First-principles data

| formula | method | remark | energy of the transition state for crossing the sheet, with the free atom as zero [eV] | energy difference between the penetration transition state and an adatom on the pristine sheet, positive if the transition state is higher [eV] |
|---|---|---|---|---|
| Zr adatom on free-standing O-doped 1H-WS₂ monolayer (one upper-face S replaced by O) | RPBE on r²SCAN+rVV10 geometries | the same calculation in r2SCAN+rVV10 missed its lab check | 1.27 | 3.03 |